DFT results

Task: estimate the DFT (r2SCAN) result for Ti2W2CoPt3Si8 (C2/m).
Answer: D_calc 9.644 g/cm³, avg. NN distance r_NN 2.424 Å, a 9.696 Å, unit-cell parameter b 6.746 Å, unit-cell edge length c 8.501 Å and conventional-cell β 124.4 °

Q: What does DFT-PBEsol give for MnCrAl2B2 (C2/m)?
A: The D_calc is 4.555 g/cm³, the avg. NN distance r_NN is 2.057 Å, the a is 5.642 Å, the unit-cell parameter b is 5.655 Å, the unit-cell edge length c is 8.466 Å and the conventional-cell β is 99.82 °.

Task: estimate the hybrid DFT (HSE06) result for Al4InAsP4 (Imm2).
Answer: D_calc 3.207 g/cm³, avg. NN distance r_NN 2.395 Å, a 3.945 Å, unit-cell parameter b 19.82 Å, unit-cell edge length c 5.583 Å and mean separation ⟨d⟩ between phosphorus and its 4 closest neighbors 2.402 Å

Task: estimate the DFT (r2SCAN) result for SrAs2SeS3 (P1).
Answer: D_calc 3.522 g/cm³, avg. NN distance r_NN 2.349 Å, a 5.729 Å, unit-cell parameter b 5.960 Å, unit-cell edge length c 6.223 Å and mean S NN distance 2.213 Å

Q: What does DFT-PBEsol give for Nb6CuAsP (P-6)?
A: The D_calc is 8.327 g/cm³, the avg. NN distance r_NN is 2.547 Å, the a is 6.948 Å, the unit-cell edge length c is 3.467 Å, the mean separation ⟨d⟩ between phosphorus and its 9 closest neighbors is 2.581 Å and the mean separation ⟨d⟩ between arsenic and its 9 closest neighbors is 2.795 Å.

Q: What does rev-vdW-DF2 give for Ag2RuS2F4 (C2/m)?
A: The D_calc is 5.614 g/cm³, the avg. NN distance r_NN is 2.132 Å, the a is 10.04 Å, the unit-cell parameter b is 5.121 Å, the unit-cell edge length c is 6.447 Å and the conventional-cell β is 125.3 °.

Q: What does DFT (r2SCAN) give for Hg2AgCu3Si2Se4Te4 (C2)?
A: The D_calc is 6.260 g/cm³, the avg. NN distance r_NN is 2.475 Å, the a is 8.451 Å, the unit-cell parameter b is 11.87 Å, the unit-cell edge length c is 8.371 Å and the conventional-cell β is 90.63 °.

Q: What does DFT (r2SCAN) give for SrCaIrRh3 (R3m)?
A: The D_calc is 9.461 g/cm³, the avg. NN distance r_NN is 2.821 Å, the mean separation ⟨d⟩ between calcium and its 16 closest neighbors is 3.191 Å and the mean separation ⟨d⟩ between strontium and its 16 closest neighbors is 3.192 Å.

Task: estimate the DFT-PBEsol result for Sn2HgCdCu4Te8 (Amm2).
Answer: D_calc 6.442 g/cm³, avg. NN distance r_NN 2.615 Å, a 8.769 Å, unit-cell parameter b 8.759 Å, unit-cell edge length c 12.25 Å and mean separation ⟨d⟩ between cadmium and its 4 closest neighbors 2.805 Å

Task: estimate the hybrid DFT (HSE06) result for Rb4Mg2IClBr6 (C2/m).
Answer: D_calc 3.430 g/cm³, avg. NN distance r_NN 2.880 Å, a 7.674 Å, unit-cell parameter b 16.98 Å, unit-cell edge length c 7.670 Å and conventional-cell β 90.44 °

Task: estimate the DFT (r2SCAN) result for Al3Co3Ru3ZrHf2 (Imm2).
Answer: D_calc 9.725 g/cm³, avg. NN distance r_NN 2.643 Å, a 4.330 Å, unit-cell parameter b 13.00 Å, unit-cell edge length c 6.124 Å and mean separation ⟨d⟩ between hafnium and its 8 closest neighbors 2.649 Å

Q: What does DFT-PBEsol give for Ga2Al10As3P5Sb4 (Cm)?
A: The D_calc is 3.711 g/cm³, the avg. NN distance r_NN is 2.451 Å, the a is 40.75 Å, the unit-cell parameter b is 4.065 Å, the unit-cell edge length c is 6.999 Å and the conventional-cell β is 99.87 °.

Task: estimate the DFT (r2SCAN) result for Sn2NiIr7Ge2 (Cm).
Answer: D_calc 16.41 g/cm³, avg. NN distance r_NN 2.546 Å, a 12.63 Å, unit-cell parameter b 3.874 Å, unit-cell edge length c 8.557 Å and conventional-cell β 120.2 °

Q: What does DFT (r2SCAN) give for Ir2PtCoGe2Si6 (Pm)?
A: The D_calc is 8.659 g/cm³, the avg. NN distance r_NN is 2.379 Å, the a is 7.026 Å, the unit-cell parameter b is 3.941 Å, the unit-cell edge length c is 7.052 Å and the conventional-cell β is 110.7 °.

Q: What does DFT (r2SCAN) give for YLu3Zn4P4O4 (Pm)?
A: The D_calc is 6.915 g/cm³, the avg. NN distance r_NN is 2.281 Å, the a is 6.649 Å, the unit-cell parameter b is 3.840 Å, the unit-cell edge length c is 10.24 Å and the conventional-cell β is 102.4 °.

Task: estimate the DFT-PBEsol result for Al2Ag3NaB2S8 (C2).
Answer: D_calc 3.809 g/cm³, avg. NN distance r_NN 2.125 Å, a 7.856 Å, unit-cell parameter b 9.585 Å, unit-cell edge length c 7.858 Å and conventional-cell β 90.02 °